Calculated properties

vdW-DF-cx gives Zn4HfGeSi2N8 (space group P1) an electron effective mass m* of 0.30 m0.
DFT-PBE gives LiGeNbO5 (space group Pnma) (-1% uniaxial strain along [100]) (remark: doubtful) an electron effective mass m* of 1.80 m0.
DFT (LDA) predicts that ScIn2GaO6 (space group R3) (+2% biaxial strain in the (0001) plane) has an electron effective mass m* of 0.26 m0.
revPBE predicts that Ga2AlAs3 (space group Imm2) (-1% biaxial strain parallel to (001)) has an electron effective mass m* of 0.07 m0.
WC gives AgAl5Se8 (space group F-43m) (-4.5% biaxial strain parallel to (001)) an electron effective mass m* of 0.15 m0.
mBJ gives Y3Si6N11 (space group P4bm) (-2% uniaxial strain along [001]) an electron effective mass m* of 2.18 m0.
r2SCAN+D3(BJ) predicts that SnTiS4 (space group P3m1) (in the unit cell of SnGeS4) has an electron effective mass m* of 0.88 m0.
DFT-r2SCAN gives Zr4GeO10 (space group R-3m) an electron effective mass m* of 3.86 m0.
rev-vdW-DF2 predicts that WMoTe4 (space group P-6m2) (+0.5% biaxial strain parallel to (0001)) has an electron effective mass m* of 0.47 m0.
DFT-PBE gives BaCaTi2O6 (space group Amm2) (-1.5% biaxial strain in the (001) plane) an electron effective mass m* of 0.77 m0.
DFT (LDA) gives GaCdInO4 (space group R3m) (under 7.5 GPa) an electron effective mass m* of 0.19 m0.
r2SCAN+rVV10 gives SnO (space group Pmn21) an electron effective mass m* of 0.35 m0.
PBEsol+D3(BJ) predicts that CaF2 (space group Pnma) (uniaxial strain ∥ [010]: -3%, transverse dimensions constant) has an electron effective mass m* of 0.74 m0.
BLYP predicts that Cs2MnSnTe4 (space group Fddd) (+3.6% uniaxial strain along [010], other dimensions held) has an electron effective mass m* of 0.33 m0.
DFT-r2SCAN predicts that TaVO5 (space group Pnma) (-2.4% biaxial strain parallel to (001)) has an electron effective mass m* of 0.74 m0.
DFT-PBEsol gives Sn3ZnO4 (space group Cm) (remark: doubtful) an electron effective mass m* of 1.90 m0.
DFT-PBE gives CaPbTi2O6 (space group P4mm) (-0.75% [110] uniaxial strain) (remark: doubtful) an electron effective mass m* of 0.92 m0.
DFT-r2SCAN gives GaSc3O6 (space group R3) (+2% biaxial strain parallel to (0001)) an electron effective mass m* of 2.04 m0.
DFT-r2SCAN gives AgLi3Se2 (space group R-3m) an electron effective mass m* of 0.48 m0.
PBE+D3 predicts that beta-Si3N4 ([11-20], [1-100] shear strain component = +0.75%) has an electron effective mass m* of 0.49 m0. When Si3N4 (amorphous) is measured, the electron mass is 0.5 m_e (film, approximate value).
PBE+D3(BJ) predicts that W2Mo2S3Se5 (space group P3m1) (+1.5% biaxial strain parallel to (0001)) has an electron effective mass m* of 0.72 m0.
PBE+D3 predicts that AlIn2GaS6 (space group R3) has an electron effective mass m* of 0.11 m0.
DFT-PBEsol predicts that Tl3B2Ta2NbO12 (space group Amm2) has an electron effective mass m* of 0.67 m0.
PBE+D3(BJ) predicts that InGaSe2 (space group P-6m2) has an electron effective mass m* of 0.08 m0.